BaUON2 (P4/mmm) / r²SCAN shifted to the HSE06 gap with spin–orbit coupling / refractive index at 589 nm (across c): 3.30 / refractive index at 589 nm (along c): 2.60
In3AsS3 (Cm, #8) / r²SCAN+rVV10 shifted to the HSE06 gap / refractive index at 589 nm (along b): 2.69 / refractive index at 589 nm (at 13° from a): 2.86 / refractive index at 589 nm (at 25° from c): 2.93
Ag2FeGaO4 (P-3m1, #164) / r²SCAN+U shifted to the HSE06 gap / refractive index at 589 nm (across c): 2.56 / refractive index at 589 nm (along c): 2.42
NaLiNH (Pnma) / r²SCAN shifted to the HSE06 gap / refractive index at 589 nm (along a): 2.13 / refractive index at 589 nm (along b): 2.10 / refractive index at 589 nm (along c): 1.78
Ni2O(BO3) (Pnma, #62) / r²SCAN+U shifted to the HSE06 gap / refractive index at 589 nm (along a): 2.56 / refractive index at 589 nm (along b): 2.18 / refractive index at 589 nm (along c): 2.10
C12H13N3O6 (P21) / r²SCAN+rVV10 shifted to the HSE06 gap / refractive index at 589 nm (at 38° from a): 1.73 / refractive index at 589 nm (along b): 1.78 / refractive index at 589 nm (at 51° from c): 2.04
Tl2NpBr6 (P-31m, #162) / r²SCAN+rVV10 shifted to the HSE06 gap / refractive index at 589 nm (across c): 2.06 / refractive index at 589 nm (along c): 1.94
TlBi(CO3)2 (C2/c) / r²SCAN shifted to the HSE06 gap with spin–orbit coupling / refractive index at 589 nm (at 20° from c): 1.89 / refractive index at 589 nm (along b): 2.00 / refractive index at 589 nm (at 44° from a): 2.07
MgGaAlSe4 (I-4, #82) / r²SCAN+rVV10 shifted to the HSE06 gap / refractive index at 589 nm (across c): 2.48 / refractive index at 589 nm (along c): 2.51
BiCuPdS3 (P212121, #19) / r²SCAN shifted to the HSE06 gap / refractive index at 589 nm (along a): 4.08 / refractive index at 589 nm (along b): 4.95 / refractive index at 589 nm (along c): 5.19
C26H14Cl2N2O4 (P-1) / r²SCAN+rVV10 shifted to the HSE06 gap / refractive index at 589 nm (at 37° from a): 1.12 / refractive index at 589 nm (at 32° from b): 1.96 / refractive index at 589 nm (nearly perpendicular to the ab plane): 2.96
Nd2MoTe4O14 (P-1, #2) / r²SCAN shifted to the HSE06 gap / refractive index at 589 nm (at 16° from b): 2.02 / refractive index at 589 nm (at 33° from c): 2.06 / refractive index at 589 nm (at 15° from a): 2.12
FrSn2Cl5 (I4/mcm, #140) / r²SCAN+rVV10 shifted to the HSE06 gap / refractive index at 589 nm (across c): 2.11 / refractive index at 589 nm (along c): 2.03
C10H16ClNO4 (P21/m) / r²SCAN+rVV10 shifted to the HSE06 gap / refractive index at 589 nm (at 39° from c): 1.57 / refractive index at 589 nm (along b): 1.73 / refractive index at 589 nm (at 46° from a): 1.77
C22H12F8N6NiO2 (P-1, #2) / r²SCAN+rVV10 shifted to the HSE06 gap / refractive index at 589 nm (at 53° from b): 1.51 / refractive index at 589 nm (at 11° from c): 2.07 / refractive index at 589 nm (at 36° from a): 2.20
Ba3InSe4Cl (I4/mcm, #140) / r²SCAN+rVV10 shifted to the HSE06 gap / refractive index at 589 nm (across c): 2.37 / refractive index at 589 nm (along c): 2.46